Simulation summary

Within transition-state theory on rev-vdW-DF2//r²SCAN+rVV10, the reaction O-H* + RuCpEt(CO)2 → O-RuEt(CO)2* + CpH (RuCpEt(CO)2 = dicarbonyl(cyclopentadienyl)(ethyl)ruthenium) at a full inhibitor layer of (dimethylamino)trimethylsilane (bound by SiMe3(NMe2) + H* → SiC3H9* + C2H7N; 2.8 per nm²) on amorphous SiO2 with 4.1 OH/nm² (in-plane cell area 1.45 nm², pressure of the gas 10 Pa) (remark: not checked against measurements; a higher saddle may lie on the way; an unconfirmed saddle; one patch of a glass that a learned potential made; the separated products may be too high; the slab has a lower form; with estimated vibrations) is found to have a log10(r_net / s⁻¹) per site at 150 °C, competing reactions neglected of -36.2, a log10(r_net / s⁻¹) per site at 250 °C, competing reactions neglected of -29.7 and a log10(r_net / s⁻¹) per site at 350 °C, competing reactions neglected of -25.2.